Calculated properties

transition-state theory on optB88-vdW//r2SCAN+rVV10 run on pristine Ru(0001), reaction Ru(dmbd)(CO)3 → Ru(dmbd)(CO)3* (between the inhibitors; Ru(dmbd)(CO)3 = tricarbonyl(2,3-dimethylbutadiene)ruthenium) at a full inhibitor layer of ethanol (bound by EtOH → C2H5O* + ½ H2; 5.7 per nm²), less one molecule per cell,, 1.57 nm² periodic slab, gas held at 10 Pa (remark: not checked against measurements; from a constrained structure, not a true saddle; other bonds change too; the inhibitors move aside, over an unknown barrier; the top may be a constrained point on the way into the layer; with estimated vibrations) finished: log10 of the net turnover frequency in s⁻¹ at 150 °C, neglecting competing reactions = -17.8, log10 of the net turnover frequency in s⁻¹ at 250 °C, neglecting competing reactions = -14.9, log10 of the net turnover frequency in s⁻¹ at 350 °C, neglecting competing reactions = -12.8
transition-state theory on optB88-vdW//r2SCAN+rVV10 run on OH- and NH-terminated β-Si3N4(0001) (6.0 OH/nm², 6.0 NH/nm²), reaction O-H* + Hf(NMe2)4 → O-Hf(NMe2)3* + HNMe2 (Hf(NMe2)4 = tetrakis(dimethylamido)hafnium), 1.50 nm² periodic slab, gas held at 10 Pa (remark: r2SCAN+rVV10 missed its lab check on sticking probabilities; a lower path may exist; the slab has a lower form) finished: log10 of the net turnover frequency in s⁻¹ at 150 °C, neglecting competing reactions = 4.1, log10 of the net turnover frequency in s⁻¹ at 250 °C, neglecting competing reactions = 4.1, log10 of the net turnover frequency in s⁻¹ at 350 °C, neglecting competing reactions = 4.0, log10 of the net turnover frequency in s⁻¹ at 450 °C, neglecting competing reactions = 4.0